First-principles data

Crystal & Case & Functional & Remark & Result \\
\hline
Zn-doped GaN (P63mc, 2.08% of Ga sites substituted, 9.2×10²⁰ cm⁻³) & neutral dopants in a periodic supercell, undoped r2SCAN lattice parameters, without SOC & HSE06 on r2SCAN geometries & not checked against measurements & E$_{VBM}$ − E$_{F}$ (pristine host, rigid bands, equal hole concentration) 0.138 eV; density of states at E$_{F}$ with the host bands unperturbed and E$_{F}$ shifted to give the same hole concentration 1e+22 per eV per cm³ \\
AlN (wurtzite, compensated vacancies, cation sites 4.17% vacant, N sites 4.17% vacant) & Al$_{46}$N$_{46}$ periodic cell, no epitaxial constraint, relaxed lattice & HSE06 & - & static dielectric constant perpendicular to c at fixed strain 7.53; ε$_{zz}$ (static, z ∥ c) at constant strain 9.77 \\